Simulation summary

- TaMn2Al (space group Fm-3m), (110) surface, 4.2 Å film: DFT (LDA) vacuum work function 4.7 eV
- TaSi2 (space group I4/mmm), (001) surface, 8.2 Å film: revPBE (remark: doubtful: it includes the strain energy of another functional's geometry) E_surf 1.9 J/m2
- body-centered cubic W, (110) slab, 13.4 Å thick film: rev-vdW-DF2 E_surf 3.6 J/m2; vs expt.: W (Im-3m): mean surface energy 2.8 J/m² (solid-vapor surface)
- SrNi2As2, (101) film, about 8 Å thick (on the ordered crystal's own axes): DFT-PBEsol mean density of states in a window of roughly ±0.2 eV centred on EF 0.591 states/eV per atom